Computed values

Q: What does r2SCAN+rVV10 give for the band of the Ge-H stretch of GeH bonded to B, Ge and two Si (one mode per cell) at the reacting site after the step BH3(g) → BH2* + H* (at the two atoms of one dimer (bare Ge and bare Ge)) on clean Si(001)-2×1 (2.4 nm² cell) (remark: the product may have lower forms)?
A: The harmonic frequency is 2010 cm-1, the fundamental frequency in the Morse oscillator model is 1926 cm-1 and the ω_harm (D in place of H) is 1431 cm-1.